BC2N in P2221, -2.4% biaxial strain in the (010) plane; DFT (PBEsol); maximum first-shell N–neighbour separation r_max: 1.564 Å; out-of-plane strain normal to (010): 0.782 %
GeSiN2O in Cm, -0.5% biaxial strain in the (001) plane; DFT (PBE); maximum first-shell N–neighbour separation r_max: 1.858 Å; out-of-plane strain normal to (001): 0.295 %
monoclinic GeSi2N4 in Pm, [100] axis strained uniaxially by +0.5%; DFT (PBE); maximum first-shell N–neighbour separation r_max: 1.865 Å; mean transverse strain ε_trans: -0.138 %
orthorhombic Fe3Ga3N4Cl4 in Imm2, +1.6% (001) biaxial strain; DFT (PBEsol); maximum first-shell N–neighbour separation r_max: 2.035 Å; out-of-plane strain normal to (001): -1.854 %